Calculations on Ca7ScTa32O88 (#149) with DFT (r2SCAN) yield a formation energy of -3.2 eV/atom. Calculations on LiLaW2O8 (lithium lanthanum tungstate) (#2) with hybrid DFT (HSE06) yield a formation energy of -2.6 eV/atom. Calculations on HfZr4N6 (#12) with DFT (r2SCAN) yield a formation energy of -1.9 eV/atom. With DFT (r2SCAN), we obtain for RhW23N48 (#21) a formation energy of -0.2 eV/atom.